{"compound": "the reaction Al(C2H5)F* → AlF* + C2H5* on Al/Ni-terminated NiAl(110)", "method": "RPBE//rev-vdW-DF2", "remark": "this method puts whole depositions too far uphill", "ΔE of reaction with adsorbates at infinite separation [eV]": 0.75}
{"compound": "CH3C(O)2N* dissociation to CH3C(O)N* + O* at the (111) surface of copper", "method": "r2SCAN+rVV10//rev-vdW-DF2", "remark": "not checked against measurements", "ΔE of reaction with adsorbates at infinite separation [eV]": -1.36}
{"compound": "elementary step CCHCHCO* + * → CHCHC* + CO* on Ru(10-11)", "method": "rev-vdW-DF2", "remark": "not checked against measurements", "ΔE of reaction with adsorbates at infinite separation [eV]": -0.43}
{"compound": "reaction Sc(N(CH3)2)* → Sc(CH3NCH2)* + H* on Al/Sc-terminated Al3Sc(111)", "method": "RPBE//rev-vdW-DF2", "remark": "this method puts whole depositions too far uphill", "ΔE of reaction with adsorbates at infinite separation [eV]": 0.17}
{"compound": "Al–C2H5 bond cleavage in Al(Me-amd)(C2H5)* to give Al(Me-amd)* and C2H5* on the Al/Ir-terminated (110) surface of IrAl", "system": "Me-amd: N,N'-dimethylacetamidinate", "method": "rev-vdW-DF2", "remark": "this method puts whole depositions too far uphill", "ΔE of reaction with adsorbates at infinite separation [eV]": -0.22}
{"compound": "La2O3 with an amorphous structure", "system": "reaction La-O + HF → La-F + H-O of one molecule with one La-O bond, reaction at one typical 2.46 Å bond, where the attacked La has 7 O ligands and the departing O binds 4 La at 104°, 106° and 135° to that bond", "method": "rev-vdW-DF2 on r2SCAN+rVV10 geometries", "remark": "the same calculation in r2SCAN+rVV10 missed its lab check on reaction energies; a learned potential made the glass; other bonds change too; the search is unsure in glasses with a metal; the molecule falls apart with no barrier", "energy of the product minus that of the free molecule plus the empty glass [eV]": -1.40}
{"compound": "the reaction Al(CH3)2* → Al(CH3)* + CH3* on Rh(111)", "method": "RPBE//rev-vdW-DF2", "remark": "this method puts whole depositions too far uphill", "ΔE of reaction with adsorbates at infinite separation [eV]": -0.08}
{"compound": "TiCl4(a) + H(a) → TiCl3(a) + HCl(a) on C54 TiSi2(111) (Si-terminated)", "method": "RPBE//rev-vdW-DF2", "remark": "this method puts whole depositions too far uphill", "ΔE of reaction with adsorbates at infinite separation [eV]": 0.42}
{"compound": "TiN(111) with a full monolayer of O at the next-layer N lattice sites and 1/3 ML H bonded to O", "system": "reaction O-H* + HfCl4 → O-HfCl3* + HCl, in-plane cell area 0.93 nm²", "method": "optB88-vdW//r2SCAN+rVV10", "remark": "not checked against measurements; other bonds change too", "reaction energy before product desorption, relative to the separated reactants [eV]": -1.57, "reaction energy to the fully separated products, referenced to the separated reactants [eV]": -1.27, "by-product desorption energy [eV]": 0.30}
{"compound": "CH3CHCHCH2* dissociation to CH2CHCHCH2* + H* at the (110) surface of molybdenum", "method": "optB88-vdW//rev-vdW-DF2", "remark": "not checked against measurements", "ΔE of reaction with adsorbates at infinite separation [eV]": -0.47}
{"compound": "reaction AlH(N(CH3)3)* → AlH* + N(CH3)3* on Al-terminated γ-TiAl(110)", "method": "r2SCAN+rVV10//rev-vdW-DF2", "remark": "this method puts whole depositions too far uphill; the slab's lower magnetic state isn't used", "ΔE of reaction with adsorbates at infinite separation [eV]": -0.20}
{"compound": "BPSG with an atomic ratio B:P:Si = 3:2:14 (modeled as Si28B6P4O75)", "system": "reaction Si-O + H2O → Si-OH + H-O of one molecule with one Si-O bond, at a typical Si–O–Si linkage of 144°, breaking bond 1.61 Å, target Si bonded to 4 O, leaving O to 2 Si", "method": "PBE0-D3(BJ) on r2SCAN+rVV10 geometries", "remark": "the same calculation in r2SCAN+rVV10 missed its lab check on reaction energies; the glass is a bond-switching model", "energy of the product minus that of the free molecule plus the empty glass [eV]": 0.63}
{"compound": "non-crystalline SiCN hydrogenated to 39 at.% H (cell formula Si36N22C28H54)", "system": "reaction Si-C + H2O → Si-OH + H-C of one molecule with one Si-C bond, site-averaged over 3 representative bonds", "method": "PBE0-D3(BJ) on r2SCAN+rVV10 geometries", "remark": "the same calculation in r2SCAN+rVV10 missed its lab check on reaction energies; the glass is a bond-switching model", "energy of the product minus that of the free molecule plus the empty glass [eV]": 0.60}
{"compound": "Co (0001), bare", "system": "reaction Ti(NMe2)4 → Ti(NMe2)3* + NMe2* (Ti(NMe2)4 = tetrakis(dimethylamido)titanium), in-plane cell area 0.84 nm²", "method": "r2SCAN+rVV10", "remark": "not checked against measurements", "reaction energy before product desorption, relative to the separated reactants [eV]": -2.21}
{"compound": "Cu2O(100) with bridging OH at an areal density of 5.6/nm², standing in for copper's native oxide", "system": "reaction RuO4 → RuO3* + O*, in-plane cell area 1.43 nm²", "method": "r2SCAN+rVV10", "remark": "not checked against measurements; its electronic state is in doubt", "reaction energy before product desorption, relative to the separated reactants [eV]": -1.40}
{"compound": "surface decomposition of TaBr3* to TaBr2* + Br* on the Al termination of Al3Ta(110)", "method": "RPBE//rev-vdW-DF2", "remark": "this method puts whole depositions too far uphill", "ΔE of reaction with adsorbates at infinite separation [eV]": -0.21}